First-principles data

ScCoP (Pnma) by r²SCAN => 11 component of the elastic stiffness tensor in Voigt notation 288 GPa, 12 component of the elastic stiffness tensor in Voigt notation 72.2 GPa, 13 component of the elastic stiffness tensor in Voigt notation 93.9 GPa, 22 component of the elastic stiffness tensor in Voigt notation 279 GPa, 23 component of the elastic stiffness tensor in Voigt notation 121 GPa, 33 component of the elastic stiffness tensor in Voigt notation 257 GPa
CrPSe$_3$ (P2$_1$/m) by HSE => calculated E$_g$^dir 1.06 eV
ZrI$_2$ (P$\bar{1}$) by r²SCAN+rVV10 => calculated E$_g$^dir 0.73 eV, calculated band gap with SOC 0.69 eV [expt.: ZrI2 (α (β-MoTe2 type), P21/m): band gap = 0.1 eV (approximate, electrical)]
Sc3MgNi4 (R-3m) by r²SCAN => CIELAB lightness L* 69, colour parameter a* 7, CIELAB b* 2, C* value in CIELAB color space 7
Ni$_5$Al$_2$Ge (I4/mmm) by r²SCAN => hyperbolic window width 0.00 eV, average imaginary part of the interband relative permittivity (800–2500 nm) 47
CaNiCuP$_2$ (I$\bar{4}$m2) by r²SCAN => average imaginary part of the interband relative permittivity (800–2500 nm) 12
BaSrNbO$_4$ (I4mm) by r²SCAN => Ba 5d partial density of states at the Fermi level per eV per Ba atom 0.081, Sr 4d partial density of states at the Fermi level per eV per Sr atom 0.070, Nb 4d partial density of states at the Fermi level per eV per Nb atom 1.25, O 2p partial density of states at the Fermi level per eV per O atom 0.070
SrLaAu3 (Cmcm) by r²SCAN => reflectance trough wavelength 550 nm, reflectivity at the dip wavelength 44 %
CsRb$_2$At$_3$ (P$\bar{3}$m1) by r²SCAN+rVV10 => distance between the nearest rubidium and astatine atoms 3.74 angstrom, distance between the nearest cesium and astatine atoms 3.90 angstrom
Y$_2$O$_3$ (R$\bar{3}$c) by r²SCAN => distance between the nearest yttrium and oxygen atoms 2.24 angstrom
RbNd2CuS4 (Cmcm) by r²SCAN => electron band mass 0.64 m0
RbKTeO$_4$ (Ama2) by r²SCAN + SOC => spin splitting ΔE$_{VB}$ 0.00 meV, SOC-induced conduction-band spin splitting 0.00 meV
MgV$_4$O$_9$ (P4/n) by r²SCAN+U => electron effective mass in the ab plane 9.8 m0, conduction-band effective mass along c 38 m0
Hf$_5$Fe$_4$Ag (P4/mmm) by r²SCAN => distance between the nearest hafnium and iron atoms 2.68 angstrom, distance between the nearest hafnium and silver atoms 3.01 angstrom
Ni2Fe3P6TeO24 (R3) by HSE => maximum absolute site-projected moment within Fe spheres 4.06 Bohr magnetons, maximum absolute site-projected moment within Ni spheres 1.77 Bohr magnetons, maximum absolute site-projected moment within O spheres 0.14 Bohr magnetons, maximum absolute site-projected moment within Te spheres 0.13 Bohr magnetons
KRhO$_3$ (R$\bar{3}$) by r²SCAN => magnetic moment per atom 0.0 μB/atom
Sm$_2$O$_2$(CN$_2$) (P$\bar{3}$m1) by r²SCAN => elastic shear modulus 25.1 GPa, modulus of elasticity in tension 70.4 GPa, Poisson's ratio (μ) 0.40, mass density 5.90 g cm⁻³, incompressibility K 123 GPa, A^U 6.0
MgRhSb (F$\bar{4}$3m) by r²SCAN => DOS at E$_F$ 0.56 per eV per atom
Sc2Co2Ga (Immm) by r²SCAN (remark: metallic, and in good metals electrons carry most of the heat) => B/G 2.40, speed of longitudinal sound waves 5.53 km/s, shear wave velocity 2.86 km/s, average speed of sound 3.20 km/s, Debye characteristic temperature 381 K, amorphous limit of the lattice thermal conductivity 1.0 W m-1 K-1
In$_5$Ga$_2$Sn$_4$ (C2/m) by r²SCAN => volume 26 Å³/atom
SrZnGe2 (Cmcm) by r²SCAN => unscreened Drude plasma frequency ħω_p 4.62 eV, minimum unscreened plasma energy over polarizations 2.29 eV, lowest plasmon frequency 13.44 eV, solar absorptance of an opaque sample 42 %, visible transmittance T$_{vis}$ at a film thickness of 10 nm 35 %, hyperbolic window width 0.33 eV
NdFeSi (P4/nmm) by r²SCAN => average Bader charge of Nd 1.27 e, average Bader charge of Fe -0.12 e, average Bader charge of Si -1.15 e
RbNaMg$_2$Sb$_2$ (P4mm) by HSE => calculated energy gap 1.5 eV
PbBiO$_2$(NO$_3$) (Cm) by r²SCAN+rVV10 => mass density 7.41 g cm⁻³
RbZnIn$_2$Br$_5$ (I4/mcm) by r²SCAN+rVV10 => DOS effective mass m$_d$* of the conduction band 0.97 m0, effective density of states for electrons at T = 300 K 2.4e+19 cm^-3, spacing of the two lowest CBs 0.27 eV, hole effective mass 0.71 m0, hole density-of-states effective mass 1.8 m0, effective density of states in the valence band at 300 K 5.8e+19 cm^-3
La$_2$CuN (Cmcm) by r²SCAN => ε$_2$ at 3 eV excluding the intraband (Drude) term 9.4, ε$_2$ at 5 eV excluding the intraband (Drude) term 7.2
YMg$_4$Au (P$\bar{6}$2m) by r²SCAN => CIELAB lightness L* 84, colour parameter a* 0.00, CIELAB b* 2, C* value in CIELAB color space 2
YPd$_4$ (Imma) by r²SCAN => average imaginary part of the interband relative permittivity (800–2500 nm) 29
Ba$_2$Zn$_3$AlSn$_4$ (P$\bar{4}$m2) by r²SCAN => 11 component of the elastic stiffness tensor in Voigt notation 73.3 GPa, 12 component of the elastic stiffness tensor in Voigt notation 46.3 GPa, 13 component of the elastic stiffness tensor in Voigt notation 30.4 GPa, 33 component of the elastic stiffness tensor in Voigt notation 92.3 GPa, 44 component of the elastic stiffness tensor in Voigt notation 41.7 GPa, 66 component of the elastic stiffness tensor in Voigt notation 30.3 GPa
Fr$_2$UO$_2$S$_2$ (C2/m) by r²SCAN+rVV10 => DOS effective mass m$_d$* of the conduction band 22 m0, effective density of states for electrons at T = 300 K 2.6e+21 cm^-3, spacing of the two lowest CBs 0.00 eV, hole effective mass 3.0 m0, hole density-of-states effective mass 4.9 m0, effective density of states in the valence band at 300 K 2.7e+20 cm^-3
BaAgSe2 (P4/mmm) by r²SCAN+rVV10 => formation energy -1.2 eV atom⁻¹
W$_3$Te$_4$Se$_2$ (P$\bar{6}$m2) by r²SCAN+rVV10 => DOS effective mass m$_d$* of the conduction band 1.1 m0, effective density of states for electrons at T = 300 K 3e+19 cm^-3, spacing of the two lowest CBs 0.96 eV, hole effective mass 0.77 m0, hole density-of-states effective mass 1.4 m0, effective density of states in the valence band at 300 K 4.1e+19 cm^-3